First-principles data

Calculations on Cu1 Hf2 Mo1 in #225 with r2SCAN yield a compression modulus of 156 GPa.
Calculations on Br8 Ga2 V1 in #12 with r2SCAN+U+rVV10 yield a formation energy relative to the convex hull of 0.0 meV/atom and a volumetric mass density of 4.15 g/cm^3.
Calculations on Ho-124 (Ba₂HoCu₄O₈) with r2SCAN yield a ρ × λ (worst axis) of 702 ×10⁻¹⁶ Ω m².
With r2SCAN, we obtain for Ir3 Mg1 Si4 Y2 in #115 a Re εr at 633 nm wavelength of -4.6 and an imaginary part of the dielectric constant at a wavelength of 633 nm of 13.
Calculations on Cl6 Fe1 Li1 Rb2 in #225 with r2SCAN+U yield a computed minimum vertical gap between the valence and conduction bands of 2.16 eV.
Calculations on La2Rh3Al9 in Cmcm with r2SCAN yield an unscreened Drude plasma energy of 2.80 eV, a minimum principal-axis bare plasma energy ħω_p,min of 2.10 eV, a lowest plasmon energy ħω_pl of 15.53 eV, a solar absorptance of an opaque sample of 49 %, a T_lum (film thickness 10 nm) of 18 % and a spectral extent of optical hyperbolicity of 0.00 eV.
Calculations on La4PdIn12 in Im-3m with r2SCAN yield a Re εr at 633 nm wavelength of -15 and an imaginary part of the dielectric constant at a wavelength of 633 nm of 25.
Calculations on Cd1 K2 Rb2 Sb2 in #166 with r2SCAN+rVV10 shifted to the HSE06 gap yield a n⊥c (λ = 589 nm) of 2.53 and a refractive index n in the crystallographic c direction at λ = 589 nm of 3.97.
Calculations on Ag1 Ga3 La1 in #107 with r2SCAN yield a spectral extent of optical hyperbolicity of 0.00 eV and an average imaginary part of the interband relative permittivity (800–2500 nm) of 46.
Calculations on Na3Y2PuSe6 in C2/m with r2SCAN+rVV10 yield a 4d orbital population per Y atom (occupied states) of 1.8, a 6d orbital population per Pu atom (occupied states) of 2.1, a 5f orbital population per Pu atom (occupied states) of 5.3, a mean energy of the filled plutonium 5f states measured from the valence band edge of -0.56 eV, a 4p orbital population per Se atom (occupied states) of 4.8 and a mean energy of the filled selenium 4p states measured from the valence band edge of -2.46 eV.
With r2SCAN, we obtain for Au12 Cr1 Cu3 in #123 a 3d orbital population per Cr atom (occupied states) of 5.0, a centre of gravity of the occupied Cr 3d states with respect to the Fermi energy of -1.47 eV, a 3d orbital population per Cu atom (occupied states) of 9.8, a centre of gravity of the occupied Cu 3d states with respect to the Fermi energy of -2.30 eV, a 5d orbital population per Au atom (occupied states) of 9.7 and a centre of gravity of the occupied Au 5d states with respect to the Fermi energy of -4.65 eV.
Calculations on Ca4TlPbN2 in Amm2 with r2SCAN yield a plasma frequency of 3.52 eV, a square root of the mean-square Fermi velocity of 7.07 ×10⁵ m/s, a product of resistivity and mean free path of 31.6 ×10⁻¹⁶ Ω m², a plasma frequency along the direction where it is lowest of 0.34 eV, a plasma frequency along the direction where it is highest of 5.56 eV and a resistivity scaling figure of merit ρλ for the best axis of 14.2 ×10⁻¹⁶ Ω m².